Ti2Ni2GeSi(100) in Pmn2_1, 5.5 Å thick; optB88-vdW (remark: doubtful: it includes the strain energy of another functional's geometry); specific surface energy: 2.5 J m-2